reduced-density amorphous InGaZnO₄ (ρ = 5.53 g cm⁻³), random atom, defect-free
functional: LAK ΔSCF on r2SCAN geometries
remark: not checked against measurements; a learned potential made the glass
O 1s ⟨ΔEb⟩ over 64 sites (zero at the mean O binding energy of the film without defects): 0.01 eV
minimum ΔEB(O 1s) over 64 sites, referenced to the mean for O in the defect-free film: -0.83 eV
XPS binding-energy shift of O 1s from the oxygen average in the defect-free film (highest value among 64 sites): 0.87 eV
O 1s XPS BE shift variability between sites (1 SD, n = 64): 0.36 eV
mean core-level binding-energy shift ΔEB of O 1s (5 sites bonded to 2 Ga and 1 Zn, zero at the O average of the defect-free film): 0.18 eV
mean core-level binding-energy shift ΔEB of O 1s (5 sites bonded to 1 Ga and 2 Zn, zero at the O average of the defect-free film): -0.22 eV

amorphous HfO₂ film with TiN(001) top and bottom electrodes and 5.2 × 10¹⁴ cm⁻² of extra oxygen, O atom (bonded to 1 Ti at 1.87 Å and 2 Hf at 2.18 to 2.20 Å; 2.8 Å from the defect's centre; 2.1 Å into the amorphous HfO2 from the electrode's outer plane) at Cl on N's site (in the electrode's outer plane) in a stack
functional: PBEsol ΔSCF on r2SCAN geometries
remark: atoms' shifts narrowly missed their lab check; one small model of the interface; the stack has a lower, rebuilt form; includes a wider rearrangement of the stack; atoms move off their sites
XPS binding-energy shift of O 1s from the same atom's defect-free value: 0.47 eV
O 1s core-level shift in the initial-state approximation, with respect to the same atom in the absence of the defect: 0.29 eV
final-state contribution to the O 1s core-level shift relative to the same atom without the defect: 0.18 eV

amorphous InGaZnO_x (In/Ga/Zn molar ratio 1/1/2), O atom (of a hydroxyl; neighbours Zn at 1.97 Å (which has 4 O), In at 2.13 Å (6 O); H at 0.986 Å; 0.99 Å from the defect) at interstitial H (charge +1; as a hydroxyl; nearest metals Zn at 2.6 Å, In at 2.6 Å, In at 2.8 Å, Zn at 2.8 Å and Ga at 3.0 Å)
functional: HSE06 ΔSCF on r2SCAN geometries
remark: a learned potential made the glass; without the cell's charged background, about 0.2 eV higher per unit of positive charge
EB(O 1s) − ⟨EB(O 1s, defect-free film)⟩: 1.04 eV

a-In-Zn-O (cation ratio In:Zn = 5:1), O atom (neighbours In at 2.06 Å (which has 5 O), In at 2.16 Å (5 O), In at 2.32 Å (6 O); 2.36 Å from the defect) at an O vacancy (charge +2; the missing O was bonded to 4 In; nearest metals In at 2.1 Å, In at 2.2 Å, In at 2.4 Å, In at 2.8 Å and In at 3.6 Å)
functional: r2SCAN ΔSCF
remark: not checked against measurements; a learned potential made the glass; without the cell's charged background, about 0.2 eV higher per unit of positive charge
EB(O 1s) − ⟨EB(O 1s, defect-free film)⟩: -0.21 eV

structural model 2 of SiO₂ on (001)-oriented Si, O atom (bonded to 2 Si at 1.61 to 1.62 Å with an angle of 135°; 3.0 Å from the defect's centre; 3.1 Å into the amorphous SiO2 from the interface) at an O vacancy with added 2 F (charge 0; 0.4 Å into the amorphous SiO2 from the interface) in a stack
functional: PBEsol ΔSCF on HSE06 geometries
remark: atoms' shifts narrowly missed their lab check; one small model of the interface
ΔEB(O 1s) referenced to the average line position inside the a-SiO₂ layer without the defect: 0.16 eV
initial-state O 1s CLS vs. the mean line of the defect-free a-SiO₂ interior: 0.16 eV
O 1s CLS, screening part (ref. mean line inside defect-free a-SiO₂): 0.00 eV

amorphous InGaZnO_x (In/Ga/Zn molar ratio 10/1/1), O atom (neighbours In at 2.11 Å (which has 5 O), In at 2.12 Å (6 O), In at 2.14 Å (6 O); 2.59 Å from the defect) at interstitial H (charge -1; as H on metal; nearest metals Zn at 1.8 Å, In at 2.0 Å, In at 2.1 Å, Zn at 3.2 Å and In at 3.3 Å)
functional: r2SCAN ΔSCF
remark: not checked against measurements; a learned potential made the glass; usually not the lowest form at this charge; without the cell's charged background, about 0.2 eV higher per unit of positive charge
EB(O 1s) − ⟨EB(O 1s, defect-free film)⟩: -0.75 eV

OH-terminated α-cristobalite SiO₂(101) bearing 4.9 single Si–OH groups per square nanometer, O atom (in C6H20GeHfN3O3; bonded to H and Ge; donating an H bond to N; one of 2 alike) of the adsorbed product of the step Ge-O-H* + Hf(NMe2)4 → Ge-O-Hf(NMe2)3* + HNMe2 (earlier: GeCl4 binds at O-H and loses Cl as HCl, then H2O replaces the grafted group's Cl with OH, releasing HCl (three times)), coverage 0.61 per nm²
functional: PBEsol ΔSCF on r2SCAN+rVV10 geometries
remark: not checked against measurements; the product may have lower forms
O 1s core-level shift with respect to O bound to 2 H atoms in gaseous H₂O: -2.74 eV

m-HfO₂, Si_Hf–Oᵢ center, charge 0, on the O site with 4 Hf at 2.14 to 2.25 Å, atom: O with 3 Hf at 2.03 to 2.07 Å and 1 O at 2.28 Å, 2.3 Å from the defect
functional: r2SCAN ΔSCF
remark: such values missed their lab check
O 1s binding energy shift with respect to the corresponding site in the pristine bulk: -0.77 eV
O 1s core-level binding energy shift relative to the average over O sites in the perfect crystal: -0.52 eV
initial-state component of the oxygen 1s XPS chemical shift, referenced to the same crystallographic site in the defect-free host: -0.77 eV
core-hole screening component of the oxygen 1s XPS chemical shift vs. the same crystallographic site in the defect-free crystal: 0.00 eV

SiO2 on diamond(111), O atom (bonded to 2 Si at 1.60 Å with an angle of 153°; 4.9 Å into the amorphous SiO2 from the interface) in a stack
functional: HSE06 ΔSCF
remark: atoms' shifts narrowly missed their lab check; one small model of the interface
O 1s XPS peak shift towards higher binding energy from the average position inside the amorphous SiO₂: -0.03 eV

anatase (TiO₂), Sb_Ti, charge +1, atom: O with 1 Sb at 1.98 Å and 2 Ti at 2.01 Å, 2.0 Å from the defect
functional: HSE06 ΔSCF on r2SCAN geometries
remark: such values missed their lab check
ΔBE(O 1s) vs. defect-free bulk: 0.46 eV

sapphire (Al₂O₃), Zn_Al–V_O center, charge +1, atom: O with 3 Al at 1.80 to 1.97 Å and 1 Zn at 2.10 Å, 2.1 Å from the defect
functional: HSE06 ΔSCF on r2SCAN geometries
remark: such values missed their lab check
ΔBE(O 1s) vs. defect-free bulk: 0.11 eV

all-amorphous ZrO₂-on-Al₂O₃ stack, O atom (bonded to 3 Al at 1.80 to 1.94 Å; 2.4 Å from the defect's centre; 2.7 Å into the amorphous Al2O3 from the interface) at an O vacancy (charge 0; 3.1 Å into the amorphous Al2O3 from the interface) in a stack
functional: r2SCAN ΔSCF on HSE06 geometries
remark: atoms' shifts narrowly missed their lab check; one small model of the interface; includes a wider rearrangement of the stack; includes this model's interface dipole
ΔEB(O 1s) referenced to the average line position inside the a-ZrO₂ layer without the defect: 0.53 eV

HfO₂ (monoclinic, (001) orientation) on SiO₂ (amorphous), O atom (bonded to 2 Si at 1.63 to 1.67 Å with an angle of 117°; 1.2 Å into the amorphous SiO2 from the interface) in a stack
functional: HSE06 ΔSCF
remark: atoms' shifts narrowly missed their lab check; one small model of the interface; includes this model's interface dipole
ΔBE of O 1s (reference: mean line inside monoclinic HfO₂): 1.30 eV

bare (100) face of TiN, O atom (bonded to Ti of the surface) of adsorbed atomic O, coverage 0.86 per nm²
functional: r2SCAN ΔSCF on r2SCAN+rVV10 geometries
remark: not checked against measurements; a bond of the surface opens
ΔBE(O 1s) vs. O bonded to 2 H in gas-phase H₂O, after adding the work function Φ of the adsorbate-free surface: -8.23 eV
O 1s binding-energy shift excluding final-state relaxation, with the pre-adsorption surface work function added (reference: O bonded to 2 H in gas-phase H₂O): -2.72 eV
O 1s binding-energy shift due to final-state effects, relative to oxygen bonded to 2 hydrogen atoms in gaseous H₂O, after adding the work function of the surface without adsorbates: -5.51 eV

amorphous In-Ga-Zn oxide (In:Ga:Zn = 3:1:1), O atom (of a hydroxyl; neighbours Zn at 2.07 Å (which has 5 O), Zn at 2.24 Å (4 O), In at 2.27 Å (6 O); H at 0.982 Å; 0.98 Å from the defect) at interstitial H (charge -1; as a hydroxyl; nearest metals Zn at 2.3 Å, Zn at 2.4 Å, Ga at 2.5 Å, Ga at 2.6 Å and In at 2.6 Å)
functional: HSE06 ΔSCF on r2SCAN geometries
remark: a learned potential made the glass; it may ionize in a larger cell; metals trap two of the electrons, and in HSE06 such forms are almost never as stable as charge +1; without the cell's charged background, about 0.2 eV higher per unit of positive charge
EB(O 1s) − ⟨EB(O 1s, defect-free film)⟩: 1.40 eV

amorphous InGaZnO_x (In/Ga/Zn molar ratio 1/3/6), O atom (neighbours Ga at 1.80 Å (which has 3 O), Ga at 1.85 Å (3 O), Zn at 2.03 Å (4 O); 2.58 Å from the defect) at an O vacancy holding one H (charge -1; as H on metal; the missing O was bonded to 1 Ga and 3 Zn; nearest metals Ga at 1.8 Å, Zn at 1.9 Å, Zn at 2.2 Å, Zn at 2.6 Å and Zn at 3.3 Å)
functional: LAK ΔSCF on r2SCAN geometries
remark: not checked against measurements; a learned potential made the glass; metals trap two of the electrons, and in HSE06 such forms are almost never as stable as charge +1; without the cell's charged background, about 0.2 eV higher per unit of positive charge
EB(O 1s) − ⟨EB(O 1s, defect-free film)⟩: 0.18 eV

BN (F-43m), C on B's site next to O on N's site, charge 0, atom: O with 3 B at 1.51 Å, part of the defect
functional: r2SCAN ΔSCF
remark: such values missed their lab check
O 1s XPS chemical shift vs. O on the N site (q = +1): -2.12 eV
initial-state contribution to the O 1s core-level shift relative to substitutional O on the N site in charge state +1: -2.58 eV
final-state relaxation contribution to the O 1s BE shift (reference: O on the N sublattice at charge +1): 0.46 eV

beta-Ga2O3 (C2/m), vacancy of O, charge 0, on the O site with 3 Ga at 1.84 to 1.94 Å, atom: O with 3 Ga at 1.84 to 1.96 Å, 2.8 Å from the defect
functional: HSE06 ΔSCF on r2SCAN geometries
remark: such values missed their lab check
O 1s binding energy shift with respect to the corresponding site in the pristine bulk: 0.18 eV
O 1s core-level binding energy shift relative to the average over O sites in the perfect crystal: -0.05 eV

a-In-Ga-O (cation ratio In:Ga = 3:1), O atom (neighbours Ga at 1.94 Å (which has 6 O), In at 2.06 Å (6 O), In at 2.12 Å (6 O)), defect-free, quenched sample 4
functional: HSE06 ΔSCF on r2SCAN geometries
remark: not checked against measurements; a learned potential made the glass
EB(O 1s) − ⟨EB(O 1s, defect-free film)⟩: -0.41 eV

bare Si(100) p(2×2) surface with tilted dimers, O atom (in OH; bonded to H, and to Si of the surface) of reacted acetylacetone (enol) (split into C5H7O (on Si) and OH (on Si)), coverage 0.85 per nm²
functional: r2SCAN ΔSCF on r2SCAN+rVV10 geometries
remark: not checked against measurements; other products may be lower
core-level O 1s binding-energy shift (relative to O bonded to H and C in gaseous Hacac): -1.60 eV
initial-state part of the O 1s shift (relative to O bonded to H and C in gaseous Hacac): 0.19 eV
final-state (screening) part of the O 1s shift (relative to O bonded to H and C in gaseous Hacac): -1.79 eV

bare (110)-oriented molybdenum surface, O atom (in C5MoO5; bonded to C, and to Mo of the surface) of the adsorbed product of the step Mo(CO)6 → Mo(CO)5* + CO*, coverage 0.89 per nm²
functional: r2SCAN ΔSCF on r2SCAN+rVV10 geometries
remark: not checked against measurements; the product may have lower forms
shift in oxygen 1s binding energy, referred to the vacuum level by adding the adsorbate-free surface's work function, from that of oxygen bonded to carbon in molybdenum hexacarbonyl vapor: -4.40 eV
initial-state part of the O 1s shift (relative to O bonded to C in gaseous hexacarbonylmolybdenum, after adding the adsorbate-free surface's work function): -1.26 eV
final-state (screening) part of the O 1s shift (relative to O bonded to C in gaseous hexacarbonylmolybdenum, after adding the adsorbate-free surface's work function): -3.14 eV

α-quartz GeO₂ (P3₁21, trigonal), N_O, charge -1, atom: O with 2 Ge at 1.73 to 1.80 Å, 3.0 Å from the defect
functional: PBEsol ΔSCF on r2SCAN geometries
remark: such values missed their lab check
ΔBE(O 1s) vs. defect-free bulk: -1.08 eV

MIM structure with a monoclinic ZrO₂(010) dielectric, TiN(001) electrodes and 5.5 × 10¹⁴ cm⁻² of excess O, O atom (bonded to 1 Ti at 1.77 Å and 1 Zr at 1.99 Å with an angle of 143°; 3.9 Å from the defect's centre; 1.8 Å into the monoclinic ZrO2(010) from the electrode's outer plane) at Al on Zr's site (3.4 Å into the monoclinic ZrO2(010) from the electrode's outer plane) in a stack
functional: PBEsol ΔSCF on r2SCAN geometries
remark: atoms' shifts narrowly missed their lab check; one small model of the interface; includes a wider rearrangement of the stack; atoms move off their sites
XPS binding-energy shift of O 1s from the same atom's defect-free value: -0.63 eV
O 1s core-level shift in the initial-state approximation, with respect to the same atom in the absence of the defect: -0.42 eV
final-state contribution to the O 1s core-level shift relative to the same atom without the defect: -0.21 eV

polar-face SiO₂/4H-SiC interface model 3, O atom (bonded to 2 Si at 1.60 to 1.67 Å with an angle of 148°; 3.4 Å from the defect's centre; 1.6 Å into the amorphous SiO2 from the interface at the C face (000-1) of 4H-SiC) at interstitial C (charge -1; spin moment 1 μB; 0.4 Å into the amorphous SiO2 from the interface at the C face (000-1) of 4H-SiC) in a stack
functional: r2SCAN ΔSCF on HSE06 geometries
remark: atoms' shifts narrowly missed their lab check; one small model of the interface; the mean of any spin-split line; a lower structure may be missing
XPS binding-energy shift of O 1s from the same atom's defect-free value: -1.31 eV

amorphous In-Ga-Zn oxide (In:Ga:Zn = 2:1:1), O atom (of a hydroxyl; neighbours Ga at 1.94 Å (which has 5 O), In at 2.20 Å (6 O); H at 0.985 Å; 0.99 Å from the defect) at interstitial H (charge -1; as a hydroxyl; nearest metals Ga at 2.5 Å, Ga at 2.6 Å, In at 2.7 Å, In at 2.7 Å and In at 2.8 Å)
functional: LAK ΔSCF on r2SCAN geometries
remark: a learned potential made the glass; metals trap two of the electrons, and in HSE06 such forms are almost never as stable as charge +1; includes a lasting rearrangement of the glass; without the cell's charged background, about 0.2 eV higher per unit of positive charge
EB(O 1s) − ⟨EB(O 1s, defect-free film)⟩: 0.76 eV

amorphous InGaZnO_x (In/Ga/Zn molar ratio 4/2/3), random atom, defect-free
functional: LAK ΔSCF on r2SCAN geometries
remark: not checked against measurements; a learned potential made the glass
O 1s ⟨ΔEb⟩ over 48 sites (zero at the mean O binding energy of the film without defects): -0.06 eV
minimum ΔEB(O 1s) over 48 sites, referenced to the mean for O in the defect-free film: -0.74 eV
XPS binding-energy shift of O 1s from the oxygen average in the defect-free film (highest value among 48 sites): 0.70 eV
O 1s XPS BE shift variability between sites (1 SD, n = 48): 0.36 eV
mean core-level binding-energy shift ΔEB of O 1s (4 sites bonded to 2 In and 1 Ga, zero at the O average of the defect-free film): 0.02 eV
O 1s core-level shift (CLS) averaged over the 3 sites with 2 In, 1 Ga and 1 Zn as bonded neighbours, referenced to the mean O binding energy in the defect-free film: -0.24 eV